DFT results

Al2Au (No. 225), vacancy-mediated Pt diffusion, starting from Pt_Al + V_Al, lowest-energy pair with Pt moved to the Au site
functional: DFT-r2SCAN
Bader charge of Pt (in the lowest state): -3.22 e
magnetic moment of Pt (in the lowest state): 0 μB
relaxation volume (in the lowest state): -0.6 Å³
shortest Pt-Al distance (in the lowest state): 2.46 Å
shortest Pt-Au distance (in the lowest state): 2.75 Å

zinc-blende GaP (F-43m), Cd on Ga's site, in its lowest form at each charge
functional: DFT-HSE06
remark: not checked against measurements
relaxation volume (charge -1, Fermi level at the valence band top): 8.8 Å³
relaxation volume (charge -1, Fermi level at the conduction band bottom): 12.0 Å³
slope of the formation energy with tensile biaxial strain in the (001) plane (charge -1, Fermi level at the valence band top): -55 meV/%
slope of the formation energy with tensile strain under uniaxial stress along [110] (charge -1, Fermi level at the valence band top): -27 meV/%

cubic O3Y2 (No. 206), vanadium-on-Y substitution, 6-coordinate Y site, mean Y–O bond length 2.28 Å, spin-only moments 0 μB (charge +2) and 1 μB (charge +1)
functional: HISS
remark: the host also self-traps holes; such barriers missed their lab check, and real ones can be far lower
classical capture barrier from the configuration-coordinate curves (hole capture at charge +1): 0.09 eV
Marcus capture barrier (hole capture at charge +1): 0.05 eV

S vacancy near the interface of amorphous HfO2 on one-layer WS2, 1.5 Å into the monolayer WS2 from interface 2, total charge +1, reaction: H in the S vacancy → the vacancy + H on a nearby anion
functional: HSE06+D3(BJ) + transition-state theory with a kT/h prefactor
remark: one path at one site in one model; the products have a lower arrangement; not checked against measurements
log10 of the zero-point-corrected reverse rate per second (at 125 °C): -18.2
log10 of the zero-point-corrected reverse rate per second (at 400 °C): -5.3

H-covered Si(001)-2×1, strained by −1.5% in its plane, neutral Pb atom on Si's site, 2.29 nm² cell
functional: RPBE//r2SCAN+rVV10
remark: r2SCAN+rVV10 missed its lab check
segregation energy from the ninth atomic layer to the top atomic layer (negative if favourable): -0.26 eV
segregation energy from the ninth atomic layer to the second atomic layer (negative if favourable): -0.27 eV
segregation energy from the ninth atomic layer to the third atomic layer (between the dimer rows) (negative if favourable): -0.29 eV
segregation energy from the ninth atomic layer to the third atomic layer (under a dimer row) (negative if favourable): 0.02 eV
segregation energy from the ninth atomic layer to the fourth atomic layer (between the dimer rows) (negative if favourable): -0.25 eV
segregation energy from the ninth atomic layer to the fourth atomic layer (under a dimer row) (negative if favourable): 0.17 eV

a free-standing (001) film of 6 cation layers cut from tetragonal (P42/nmc) ZrO2, indexed on a 3.6 × 3.6 × 5.2 Å cell, with 1 × (O added as a peroxide) on each face per 26 Å² cell
functional: HSE06 on r2SCAN+rVV10 geometries
remark: not checked against measurements; the bare film is only metastable
energy change from the bare film (per O added as a peroxide, taking up O2, negative if favorable): 0.206 eV
change in ionisation energy from the bare film (from the bulk band edge, mean of both faces): 0.09 eV

amorphous phase of In-Ga-Zn-O with 4:1:1 cation stoichiometry, O atom (bonded to 2 In, 1 Ga and 1 Zn; 3.05 Å from the defect) at an O vacancy (charge +2; the missing O was bonded to 4 In; nearest metals In at 2.0 Å, In at 2.6 Å, In at 2.6 Å, In at 2.7 Å and In at 3.6 Å)
functional: LAK on r2SCAN geometries
remark: such values missed their lab check; a learned potential made the glass; includes a lasting rearrangement of the glass
quadrupole coupling C_Q of ¹⁷O: 2.81 MHz

zinc-blende InP (No. 216), (V_In–Si_In) defect complex, charge -1, spin 1/2, about C1 symmetry, nucleus: P with 4 In at 2.56 to 2.57 Å, 4.09 Å from the atom with the most spin
functional: r2SCAN on HSE06 geometries
remark: the isotropic part lacks core polarization
isotropic ³¹P hyperfine coupling a: 37.4 MHz
axial ³¹P hyperfine coupling b (A∥ = a + 2b): 16.2 MHz